DFT results

Within BEEF-vdW, Pd2AgB in R3m, #160 is found to have a mean density of states in a window of roughly ±0.4 eV centred on E_F of 0.231 states/eV per atom.

Ga on the Zn site in CaAu2AgZn2 in P-3m1, #164 (1 in 12) was studied in PBEsol, where its mean density of states in a window of roughly ±0.4 eV centred on E_F equals 0.351 states/eV per atom.

Bi on the Sn site (site 3 of 4) in Sn4Ge11Si in P3m1, #156 (1 in 12) was studied in r2SCAN+SOC, where its mean density of states in a window of roughly ±0.4 eV centred on E_F equals 0.179 states/eV per atom.

In2CuMnS4 in I-42m, #121 was studied in mBEEF, where its mean density of states in a window of roughly ±0.4 eV centred on E_F equals 0.339 states/eV per atom, its spin polarization ratio near the Fermi energy equals -44.77 % and its max. atomic spin moment m_s equals 4.273 μ_B.